{"formula": "silver magnesium gallium sulfide (AgMg2GaS4)", "sg": "I-42m", "case": "temperature: 600, carriers: holes, doping: 19", "xc": "r²SCAN", "mobility of holes at 600 K by AMSET along the second-best axis [cm²/(V s)]": 1, "share of polar phonons in the pure crystal's scattering of holes at 600 K [%]": 93, "rate at which polar phonons scatter holes in the pure crystal at 600 K [per ps]": 468.8, "mobility with 10¹⁹ holes per cm³ at 600 K by AMSET [cm²/(V s)]": 1, "conductivity with 10¹⁹ holes per cm³ at 600 K by AMSET [S/cm]": 1, "peak power factor with holes at 600 K by AMSET along the best axis [μW/(cm K²)]": 5.3}
{"formula": "hexagonal antiperovskite Ba3BiN", "case": "temperature: 600, carriers: holes, doping: 19", "xc": "r²SCAN", "mobility of holes at 600 K by AMSET along the second-best axis [cm²/(V s)]": 31, "share of polar phonons in the pure crystal's scattering of holes at 600 K [%]": 99, "rate at which polar phonons scatter holes in the pure crystal at 600 K [per ps]": 181.9, "mobility with 10¹⁹ holes per cm³ at 600 K by AMSET [cm²/(V s)]": 25, "conductivity with 10¹⁹ holes per cm³ at 600 K by AMSET [S/cm]": 41, "peak power factor with holes at 600 K by AMSET along the best axis [μW/(cm K²)]": 5.5}